Relaxed structures from a DFT study of CH3OH adsorbed on Mo(110) precovered with 6.2 I per nm²

They can include metastable forms and reference structures, such as a clean host or a free molecule. Learned potentials proposed many of the starting structures, and made any amorphous part.

A slab (CH4I7Mo64O), relaxed in rev-vdW-DF2 with the first 32 atoms held:
77
Lattice="10.9074 0 0 -3.6358 10.2836 0 0 0 25" pbc="T T F"
Mo 0 0 6
Mo 2.727 0 6
Mo 5.454 0 6
Mo 8.181 0 6
Mo -0.909 2.571 6
Mo 1.818 2.571 6
Mo 4.545 2.571 6
Mo 7.272 2.571 6
Mo -1.818 5.142 6
Mo 0.909 5.142 6
Mo 3.636 5.142 6
Mo 6.363 5.142 6
Mo -2.727 7.713 6
Mo 0 7.713 6
Mo 2.727 7.713 6
Mo 5.454 7.713 6
Mo 0.909 1.285 8.226
Mo 3.636 1.285 8.226
Mo 6.363 1.285 8.226
Mo 9.089 1.285 8.226
Mo 0 3.856 8.226
Mo 2.727 3.856 8.226
Mo 5.454 3.856 8.226
Mo 8.181 3.856 8.226
Mo -0.909 6.427 8.226
Mo 1.818 6.427 8.226
Mo 4.545 6.427 8.226
Mo 7.272 6.427 8.226
Mo -1.818 8.998 8.226
Mo 0.909 8.998 8.226
Mo 3.636 8.998 8.226
Mo 6.363 8.998 8.226
Mo 6.368 5.143 10.446
Mo 8.159 7.728 10.418
Mo -0.908 10.278 10.445
Mo 5.456 0.003 10.468
Mo -0.898 2.56 10.461
Mo 1.813 2.572 10.469
Mo 4.53 2.581 10.456
Mo 7.27 2.568 10.467
Mo -1.806 5.131 10.464
Mo 3.633 5.147 10.469
Mo 0.897 5.151 10.455
Mo 0.014 7.705 10.464
Mo 2.741 7.707 10.461
Mo 5.455 7.728 10.467
Mo 4.55 10.28 10.493
Mo 7.258 10.278 10.467
Mo 2.674 3.894 12.546
Mo -0.992 6.487 12.524
Mo 0.943 1.251 12.56
Mo 6.307 1.325 12.577
Mo 8.226 3.809 12.571
Mo 4.589 6.408 12.561
Mo 7.241 6.408 12.629
Mo -1.81 9.034 12.628
Mo 0.968 8.972 12.572
Mo 3.63 1.275 12.736
Mo 9.085 1.298 12.712
Mo 5.462 3.866 12.736
Mo 6.439 8.943 12.674
Mo 3.623 8.999 12.711
Mo -0.014 3.854 12.752
Mo 1.816 6.442 12.751
O 6.42 8.977 14.946
I -0.063 1.994 15.013
I 3.755 3.13 14.967
I 7.184 4.798 14.972
I 0.06 5.744 14.959
I 3.557 7.109 15.017
I -0.317 9.625 14.973
I 7.233 0.673 15.096
H 5.644 9.495 15.258
H 7.977 7.856 15.654
C 7.139 8.429 16.065
H 6.482 7.762 16.645
H 7.519 9.244 16.701

A slab (CH4I7Mo64O), relaxed in rev-vdW-DF2 with the first 32 atoms held:
77
Lattice="10.9074 0 0 -3.6358 10.2836 0 0 0 25" pbc="T T F"
Mo 0 0 6
Mo 2.727 0 6
Mo 5.454 0 6
Mo 8.181 0 6
Mo -0.909 2.571 6
Mo 1.818 2.571 6
Mo 4.545 2.571 6
Mo 7.272 2.571 6
Mo -1.818 5.142 6
Mo 0.909 5.142 6
Mo 3.636 5.142 6
Mo 6.363 5.142 6
Mo -2.727 7.713 6
Mo 0 7.713 6
Mo 2.727 7.713 6
Mo 5.454 7.713 6
Mo 0.909 1.285 8.226
Mo 3.636 1.285 8.226
Mo 6.363 1.285 8.226
Mo 9.089 1.285 8.226
Mo 0 3.856 8.226
Mo 2.727 3.856 8.226
Mo 5.454 3.856 8.226
Mo 8.181 3.856 8.226
Mo -0.909 6.427 8.226
Mo 1.818 6.427 8.226
Mo 4.545 6.427 8.226
Mo 7.272 6.427 8.226
Mo -1.818 8.998 8.226
Mo 0.909 8.998 8.226
Mo 3.636 8.998 8.226
Mo 6.363 8.998 8.226
Mo 1.836 2.556 10.45
Mo 7.253 2.579 10.448
Mo 5.478 7.698 10.42
Mo 7.266 10.283 10.446
Mo 8.167 0.01 10.46
Mo -0.907 2.573 10.466
Mo 4.549 2.573 10.468
Mo 0.904 5.143 10.471
Mo 3.639 5.143 10.452
Mo 6.377 5.149 10.468
Mo 9.078 5.144 10.501
Mo -2.723 7.699 10.47
Mo -0.014 7.725 10.459
Mo 2.713 7.718 10.464
Mo -0.907 10.28 10.468
Mo 1.828 10.279 10.457
Mo 3.685 1.248 12.545
Mo 3.719 8.936 12.523
Mo 9.031 1.343 12.559
Mo 0.081 3.804 12.569
Mo 5.45 3.868 12.574
Mo 4.536 6.389 12.618
Mo 1.756 6.453 12.579
Mo -1.866 9.017 12.566
Mo 6.395 9.021 12.629
Mo 0.901 1.275 12.74
Mo 6.371 1.284 12.738
Mo 2.733 3.866 12.736
Mo 8.183 3.856 12.696
Mo -0.904 6.424 12.737
Mo 7.191 6.487 12.689
Mo 0.908 8.982 12.747
O 7.029 6.356 14.948
I 10.06 0.396 14.96
I 2.59 2.002 14.964
I -0.99 4.514 14.984
I 3.057 5.793 14.978
I -0.821 8.302 15.01
I 2.672 9.665 14.961
I 6.318 3.091 15.128
H 6.691 5.439 15.095
H 5.598 7.591 15.858
C 6.604 7.187 16.047
H 7.325 8.006 16.138
H 6.61 6.584 16.968

A slab (CH4I7Mo64O), relaxed in rev-vdW-DF2 with the first 32 atoms held:
77
Lattice="10.9074 0 0 -3.6358 10.2836 0 0 0 25" pbc="T T F"
Mo 0 0 6
Mo 2.727 0 6
Mo 5.454 0 6
Mo 8.181 0 6
Mo -0.909 2.571 6
Mo 1.818 2.571 6
Mo 4.545 2.571 6
Mo 7.272 2.571 6
Mo -1.818 5.142 6
Mo 0.909 5.142 6
Mo 3.636 5.142 6
Mo 6.363 5.142 6
Mo -2.727 7.713 6
Mo 0 7.713 6
Mo 2.727 7.713 6
Mo 5.454 7.713 6
Mo 0.909 1.285 8.226
Mo 3.636 1.285 8.226
Mo 6.363 1.285 8.226
Mo 9.089 1.285 8.226
Mo 0 3.856 8.226
Mo 2.727 3.856 8.226
Mo 5.454 3.856 8.226
Mo 8.181 3.856 8.226
Mo -0.909 6.427 8.226
Mo 1.818 6.427 8.226
Mo 4.545 6.427 8.226
Mo 7.272 6.427 8.226
Mo -1.818 8.998 8.226
Mo 0.909 8.998 8.226
Mo 3.636 8.998 8.226
Mo 6.363 8.998 8.226
Mo 0.001 0.011 10.439
Mo 3.635 5.125 10.434
Mo 2.746 7.712 10.425
Mo 8.164 7.716 10.427
Mo -0.899 2.559 10.458
Mo 1.816 2.57 10.469
Mo 4.533 2.581 10.458
Mo 7.27 2.573 10.459
Mo -1.815 5.15 10.483
Mo 0.91 5.148 10.454
Mo 6.371 5.146 10.486
Mo 0 7.713 10.478
Mo 5.454 7.713 10.453
Mo -0.911 10.279 10.455
Mo 1.816 10.278 10.481
Mo 4.536 10.279 10.488
Mo 4.477 6.45 12.542
Mo 0.928 1.262 12.565
Mo 6.313 1.345 12.572
Mo 8.238 3.796 12.568
Mo 2.705 3.879 12.559
Mo 1.837 6.41 12.64
Mo -1.007 6.478 12.58
Mo 1.01 8.948 12.572
Mo -1.838 9.016 12.649
Mo 6.43 8.967 12.555
Mo 3.625 1.286 12.735
Mo 9.076 1.289 12.718
Mo 0.007 3.858 12.743
Mo 5.472 3.855 12.733
Mo 7.261 6.406 12.757
Mo 3.647 9.019 12.762
I 0.362 5.79 14.946
I 5.387 7.713 14.861
I -0.323 9.652 14.944
I -0.144 1.974 15.001
I 3.767 3.178 14.998
I 7.36 4.597 15.026
I 7.134 0.56 15.061
H -2.334 7.724 15.951
O 8.161 7.514 16.811
H 7.339 9.45 16.953
C -2.953 8.732 17.525
H -2.001 9.222 17.796
H 7.422 8.47 18.448

A slab (CH4I7Mo64O), relaxed in rev-vdW-DF2 with the first 32 atoms held:
77
Lattice="10.9074 0 0 -3.6358 10.2836 0 0 0 25" pbc="T T F"
Mo 0 0 6
Mo 2.727 0 6
Mo 5.454 0 6
Mo 8.181 0 6
Mo -0.909 2.571 6
Mo 1.818 2.571 6
Mo 4.545 2.571 6
Mo 7.272 2.571 6
Mo -1.818 5.142 6
Mo 0.909 5.142 6
Mo 3.636 5.142 6
Mo 6.363 5.142 6
Mo -2.727 7.713 6
Mo 0 7.713 6
Mo 2.727 7.713 6
Mo 5.454 7.713 6
Mo 0.909 1.285 8.226
Mo 3.636 1.285 8.226
Mo 6.363 1.285 8.226
Mo 9.089 1.285 8.226
Mo 0 3.856 8.226
Mo 2.727 3.856 8.226
Mo 5.454 3.856 8.226
Mo 8.181 3.856 8.226
Mo -0.909 6.427 8.226
Mo 1.818 6.427 8.226
Mo 4.545 6.427 8.226
Mo 7.272 6.427 8.226
Mo -1.818 8.998 8.226
Mo 0.909 8.998 8.226
Mo 3.636 8.998 8.226
Mo 6.363 8.998 8.226
Mo 4.538 2.572 10.44
Mo 8.177 7.718 10.44
Mo -0.892 10.272 10.421
Mo 8.167 0.008 10.463
Mo 10.892 0.012 10.465
Mo -0.899 2.564 10.459
Mo 1.802 2.582 10.465
Mo 7.274 2.565 10.468
Mo -1.812 5.141 10.468
Mo 3.631 5.145 10.47
Mo 6.379 5.13 10.453
Mo 0.896 5.152 10.463
Mo 0.021 7.715 10.474
Mo 2.73 7.711 10.486
Mo 5.449 7.716 10.47
Mo 1.823 10.263 10.474
Mo 0.991 1.228 12.538
Mo 8.232 3.82 12.545
Mo 3.661 1.319 12.606
Mo 6.313 1.312 12.556
Mo 2.684 3.901 12.573
Mo 4.614 6.378 12.56
Mo -0.951 6.465 12.556
Mo -1.841 8.963 12.605
Mo 6.306 9.023 12.573
Mo 5.446 3.844 12.737
Mo 7.28 6.438 12.737
Mo 0.89 9.011 12.651
Mo 9.091 1.271 12.752
Mo 0.014 3.86 12.752
Mo 1.819 6.433 12.754
Mo 3.631 8.995 12.754
H -0.517 10.002 14.828
O 0.286 9.436 14.907
I 7.323 0.592 15.011
I -0.079 1.984 14.967
I 3.718 2.9 14.987
I 7.149 4.586 14.969
I 0.064 5.754 15.01
I 3.638 7.067 15.015
I 7.595 8.383 14.987
H 1.503 8.583 16.32
C 0.607 9.212 16.293
H -0.225 8.692 16.793
H 0.814 10.171 16.792

A slab (CH4I7Mo64O), relaxed in rev-vdW-DF2 with the first 32 atoms held:
77
Lattice="10.9074 0 0 -3.6358 10.2836 0 0 0 25" pbc="T T F"
Mo 0 0 6
Mo 2.727 0 6
Mo 5.454 0 6
Mo 8.181 0 6
Mo -0.909 2.571 6
Mo 1.818 2.571 6
Mo 4.545 2.571 6
Mo 7.272 2.571 6
Mo -1.818 5.142 6
Mo 0.909 5.142 6
Mo 3.636 5.142 6
Mo 6.363 5.142 6
Mo -2.727 7.713 6
Mo 0 7.713 6
Mo 2.727 7.713 6
Mo 5.454 7.713 6
Mo 0.909 1.285 8.226
Mo 3.636 1.285 8.226
Mo 6.363 1.285 8.226
Mo 9.089 1.285 8.226
Mo 0 3.856 8.226
Mo 2.727 3.856 8.226
Mo 5.454 3.856 8.226
Mo 8.181 3.856 8.226
Mo -0.909 6.427 8.226
Mo 1.818 6.427 8.226
Mo 4.545 6.427 8.226
Mo 7.272 6.427 8.226
Mo -1.818 8.998 8.226
Mo 0.909 8.998 8.226
Mo 3.636 8.998 8.226
Mo 6.363 8.998 8.226
Mo 0.001 0.012 10.439
Mo 3.633 5.127 10.431
Mo 2.746 7.712 10.425
Mo 8.163 7.714 10.427
Mo -0.9 2.561 10.461
Mo 1.817 2.57 10.47
Mo 4.536 2.583 10.458
Mo 7.273 2.571 10.457
Mo -1.816 5.149 10.485
Mo 0.91 5.148 10.453
Mo 6.372 5.147 10.485
Mo -0.001 7.713 10.478
Mo 5.455 7.713 10.454
Mo -0.91 10.279 10.454
Mo 1.815 10.278 10.482
Mo 4.535 10.279 10.488
Mo 4.479 6.448 12.543
Mo 0.931 1.262 12.565
Mo 6.313 1.343 12.57
Mo 8.228 3.8 12.574
Mo 2.704 3.878 12.561
Mo 1.839 6.411 12.637
Mo -1.006 6.476 12.582
Mo 1.009 8.95 12.575
Mo -1.838 9.016 12.647
Mo 6.431 8.968 12.553
Mo 3.626 1.286 12.741
Mo 9.074 1.291 12.723
Mo 0.009 3.858 12.741
Mo 5.466 3.853 12.713
Mo 7.26 6.405 12.761
Mo 3.647 9.019 12.76
I 0.378 5.791 14.949
I 5.4 7.713 14.859
I -0.343 9.663 14.936
I -0.144 1.971 14.997
I 3.782 3.183 14.997
I 7.143 0.559 15.055
I 7.398 4.602 15.057
H -2.368 7.549 15.899
O -2.75 7.798 16.763
H -1.948 6.103 17.723
C -1.966 7.205 17.796
H -0.925 7.577 17.792
H -2.433 7.486 18.748

A slab (I7Mo64), relaxed in rev-vdW-DF2 with the first 32 atoms held:
71
Lattice="10.9074 0 0 -3.6358 10.2836 0 0 0 25" pbc="T T F"
Mo 0 0 6
Mo 2.727 0 6
Mo 5.454 0 6
Mo 8.181 0 6
Mo -0.909 2.571 6
Mo 1.818 2.571 6
Mo 4.545 2.571 6
Mo 7.272 2.571 6
Mo -1.818 5.142 6
Mo 0.909 5.142 6
Mo 3.636 5.142 6
Mo 6.363 5.142 6
Mo -2.727 7.713 6
Mo 0 7.713 6
Mo 2.727 7.713 6
Mo 5.454 7.713 6
Mo 0.909 1.285 8.226
Mo 3.636 1.285 8.226
Mo 6.363 1.285 8.226
Mo 9.089 1.285 8.226
Mo 0 3.856 8.226
Mo 2.727 3.856 8.226
Mo 5.454 3.856 8.226
Mo 8.181 3.856 8.226
Mo -0.909 6.427 8.226
Mo 1.818 6.427 8.226
Mo 4.545 6.427 8.226
Mo 7.272 6.427 8.226
Mo -1.818 8.998 8.226
Mo 0.909 8.998 8.226
Mo 3.636 8.998 8.226
Mo 6.363 8.998 8.226
Mo 10.895 0.002 10.447
Mo 3.63 5.153 10.447
Mo 5.464 7.706 10.404
Mo 8.169 0.011 10.473
Mo 1.833 2.56 10.453
Mo 4.548 2.573 10.47
Mo 7.258 2.582 10.461
Mo 9.995 2.572 10.476
Mo -1.8 5.129 10.474
Mo 0.907 5.145 10.476
Mo 6.383 5.146 10.468
Mo -0.015 7.721 10.461
Mo 2.713 7.72 10.473
Mo 8.184 7.693 10.468
Mo -0.91 10.28 10.47
Mo 1.829 10.275 10.46
Mo 3.688 1.249 12.548
Mo 3.718 8.94 12.533
Mo 9.041 1.335 12.577
Mo 0.072 3.805 12.568
Mo 5.419 3.904 12.555
Mo 4.56 6.406 12.644
Mo 1.756 6.457 12.577
Mo 7.223 6.462 12.564
Mo -1.874 9.016 12.555
Mo 6.389 8.992 12.645
Mo 0.898 1.275 12.744
Mo 2.734 3.871 12.743
Mo 6.369 1.297 12.756
Mo 8.191 3.863 12.76
Mo -0.912 6.415 12.76
Mo 0.901 8.989 12.755
I 10.084 0.299 14.974
I 2.599 2.02 14.968
I 6.434 3.213 15.011
I -0.939 4.52 15.005
I 3.08 5.82 14.974
I -0.887 8.288 15.011
I 2.636 9.705 14.956
